[DFT (PBEsol)] Ge2V2Te5 (space group P3m1) (remark: doubtful: it includes the strain energy of another functional's geometry): energy measured from that of the P-3m1 ordering with an unlike-pair fraction of 29% = -10.20 meV per atom
[MACE-MPA-0 (machine-learned potential)] Ge2As2Te5 (space group P-3m1), 0% unlike-species pairs, P-3m1 ordering (remark: doubtful: it includes the strain energy of another functional's geometry): energy measured from that of the P-3m1 ordering with an unlike-pair fraction of 29% = 18.56 meV per atom
[optB88-vdW] Y2Ge2Te5 (space group P3m1), 36% unlike-species pairs, P3m1 ordering (remark: doubtful: it includes the strain energy of another functional's geometry): energy measured from that of the P-3m1 ordering with an unlike-pair fraction of 29% = 4.792 meV per atom